Simulation summary

When Hᵢ in InBiS₃ (P2₁/m, #11) (growth conditions giving the lowest defect formation energy) is calculated with r2SCAN+rVV10 with HSE06 band edges, the formation energy with the Fermi level at midgap is 0.85 eV.